{"compound": "amorphous InGaZnO4 of low density (5.53 g/cm³)", "system": "O atom (neighbours Ga at 1.82 Å (which has 4 O), Zn at 1.94 Å (4 O), In at 2.13 Å (4 O); 2.93 Å from the defect) at an O vacancy holding one H (charge -1; as H on metal; the missing O was bonded to 1 In and 2 Ga; nearest metals Ga at 1.6 Å, In at 2.1 Å, Ga at 2.5 Å, Zn at 3.4 Å and In at 3.5 Å)", "method": "LAK on r2SCAN geometries", "remark": "such values missed their lab check; a learned potential made the glass; metals trap two of the electrons, and in HSE06 such forms are almost never as stable as charge +1; includes a lasting rearrangement of the glass", "¹⁷O quadrupole coupling constant (C_Q) [MHz]": 5.39, "quadrupolar asymmetry parameter ηQ": 0.41}